Calculated properties

- aluminum nitride, Hf–Zr defect pair (HfAl–ZrAl), charge +1, spin 1/2, about C1 symmetry, nucleus: Al with 4 N at 1.86 to 1.90 Å, 5.4 Å from the atom with the most spin: DD-PBE0 on HSE06 geometries (remark: the isotropic part lacks core polarization) ²⁷Al isotropic hyperfine coupling constant 16.0 MHz, ²⁷Al anisotropic hyperfine constant b (A∥ = a + 2b) 0.84 MHz